DFT results

Crystal & Symmetry & System & Theory & Remark & Result \\
\hline
YPdAs2 & C2/m & Zn substituting for Pd, 1 in 8 & GGA-PBEsol & - & D(E) averaged from about 0.4 eV below to about 0.4 eV above E$_{F}$ 0.569 states/eV per atom \\
Mg$_{9}$LaRh$_{3}$ & P-1 & - & rev-vdW-DF2 & - & D(E) averaged from about 0.4 eV below to about 0.4 eV above E$_{F}$ 0.641 states/eV per atom \\
copper carbodiimide & Cmcm & 2D form, 2 layers & rev-vdW-DF2 & doubtful & D(E) averaged from about 0.4 eV below to about 0.4 eV above E$_{F}$ 0.238 states/eV per atom \\
Ru$_{10}$CuRh$_{5}$Pt$_{4}$ & P3m1 & far pair & HSE & - & D(E) averaged from about 0.4 eV below to about 0.4 eV above E$_{F}$ 0.850 states/eV per atom \\
Mg$_{2}$Ni$_{3}$As & R-3m & neutral arsenic-on-nickel antisite, 24-atom cell & GGA-PBEsol & - & D(E) averaged from about 0.4 eV below to about 0.4 eV above E$_{F}$ 0.464 states/eV per atom \\
Ti$_{3}$Bi & C2 & neutral bismuth-on-titanium antisite (14-fold site), 32-atom cell & r2SCAN+D3(BJ) & - & D(E) averaged from about 0.4 eV below to about 0.4 eV above E$_{F}$ 0.923 states/eV per atom \\
La$_{8}$GeSe$_{4}$S$_{3}$ & R-3m & bromine at the selenium position (site 2 of 2), 25% Br & HSE & - & D(E) averaged from about 0.4 eV below to about 0.4 eV above E$_{F}$ 0.328 states/eV per atom \\
Sc$_{5}$Si$_{2}$Sb & Fmmm & zirconium at the scandium position (4-fold site), 1 in 20 & HSE & - & D(E) averaged from about 0.4 eV below to about 0.4 eV above E$_{F}$ 0.833 states/eV per atom \\
Ba3Sr3Ir3Al2Ga & Cm & - & GGA-PBEsol & - & D(E) averaged from about 0.4 eV below to about 0.4 eV above E$_{F}$ 0.836 states/eV per atom; G$_{Hill}$ 7.38 GPa; isotropic Young's modulus in the Voigt–Reuss–Hill (VRH) scheme 20.09 GPa; maximum phonon frequency at Γ (simulation cell) 329.8 cm-1; mixing enthalpy with respect to R3m BaSrIrGa and R3m BaSrIrAl -1.153 meV per atom; ν (Hill average) 0.362 \\
Ti$_{2}$Sn & P6$_{3}$/mmc & silver at the tin position, 1 in 12 & HSE & - & D(E) averaged from about 0.4 eV below to about 0.4 eV above E$_{F}$ 0.524 states/eV per atom \\
TiTa$_{2}$Nb$_{3}$C$_{3}$ & R3 & neutral tantalum monovacancy (site 2 of 2), 36-atom cell & HISS & - & D(E) averaged from about 0.4 eV below to about 0.4 eV above E$_{F}$ 0.365 states/eV per atom \\
Ti$_{3}$SiC & Cmcm & - & N12 & - & D(E) averaged from about 0.4 eV below to about 0.4 eV above E$_{F}$ 0.637 states/eV per atom \\